DFT results

orthorhombic AuAg3 [Pmm2]; RPA@r2SCAN (remark: doubtful: it includes the strain energy of another functional's geometry); energy of formation: 0.0 eV/atom
RbKSc2Sb2O [I4mm]; HSE06 (remark: doubtful: it includes the strain energy of another functional's geometry); energy of formation: -1.5 eV/atom
hexagonal ordered BaCuP0.5As0.5 [P-6m2]; r2SCAN; energy of formation: -0.9 eV/atom
tetragonal KZn4As3 [P4/mmm]; LDA; energy of formation: -0.3 eV/atom
EuCuAs [P4/nmm]; BEEF-vdW (remark: doubtful: it includes the strain energy of another functional's geometry); energy of formation: -0.7 eV/atom
ZnPo [F-43m]; PBEsol+SOC; energy of formation: -0.1 eV/atom
LiSrHfNbO6 [F-43m]; MACE-MPA-0+D3(BJ) (machine-learned potential); energy of formation: -3.1 eV/atom
orthorhombic Ti5NbIr6 [Immm]; PBEsol; energy of formation: -0.8 eV/atom
rhombohedral PbHg2ZnTe4 [R3m]; MACE-MPA-0 (machine-learned potential); energy of formation: -0.3 eV/atom
kesterite CZTSe; PBEsol; energy of formation: -0.4 eV/atom; vs experiment: formation enthalpy -391.91 kJ/mol, or -0.50773 eV/atom (298 K, calorimetry from elements)
trigonal Fe2Ga3 [P-3m1]; HSE06 (remark: doubtful: it includes the strain energy of another functional's geometry); energy of formation: 0.0 eV/atom
trigonal ordered Hf0.25Zr0.75P [P-3m1], P-3m1 order with 5% unlike pairs; r2SCAN; energy of formation: -1.5 eV/atom
HfZr2Se6 [P-3m1]; MACE-MPA-0 (machine-learned potential); energy of formation: -1.0 eV/atom
trigonal B2NAs [P3m1]; optB88-vdW (remark: doubtful: it includes the strain energy of another functional's geometry); energy of formation: 0.3 eV/atom
MgSn2CdTe4 [P2/m]; LAK (remark: doubtful: it includes the strain energy of another functional's geometry); energy of formation: -0.3 eV/atom
tetragonal Cr4Mg [I4/m]; OFR2; energy of formation: 0.4 eV/atom
PbNiC2O6 [R-3m]; optB88-vdW (remark: doubtful: it includes the strain energy of another functional's geometry); energy of formation: -1.3 eV/atom
UCo2In [Fm-3m]; PBEsol; energy of formation: 0.0 eV/atom
hexagonal CaGaGe [P63/mmc]; r2SCAN; energy of formation: -0.6 eV/atom
orthorhombic Mn2CoPt2Ni3 [Amm2]; PBEsol; energy of formation: -0.1 eV/atom
monoclinic ordered As2Se0.25S1.25Te1.5 [Pm]; r2SCAN+D3(BJ); energy of formation: -0.1 eV/atom
Cr4N [Pm-3m]; SevenNet-0 (machine-learned potential); energy of formation: -0.3 eV/atom
orthorhombic TaRh [Pmma]; PET-MAD-S 1.6 (machine-learned potential); energy of formation: -0.5 eV/atom
hexagonal AlB3N3P [P-6m2]; SCAN (remark: doubtful: it includes the strain energy of another functional's geometry); energy of formation: 1.5 eV/atom
tetragonal ordered LaP0.5As0.5 [P4/mmm]; PBEsol+D3; energy of formation: -1.5 eV/atom
orthorhombic Cu2ZnPbS2Se2 [Fmm2]; optB86b-vdW (remark: doubtful: it includes the strain energy of another functional's geometry); energy of formation: -0.4 eV/atom
orthorhombic Co6Ga5Ge [Cmmm], spins ferromagnetic; PBEsol; energy of formation: -0.3 eV/atom
hexagonal CsIrS2 [P63/mmc]; r2SCAN; energy of formation: -0.8 eV/atom
B6NP5 [Pmm2]; r2SCAN; energy of formation: -0.4 eV/atom
Ru4SiGe [Pmn21]; PBEsol; energy of formation: -0.3 eV/atom
tetragonal Ni5Co2Sn [I4/mmm]; HSE06 (remark: doubtful); energy of formation: -0.1 eV/atom
rhombohedral La4RhAu2In [R-3m]; PBEsol; energy of formation: -0.7 eV/atom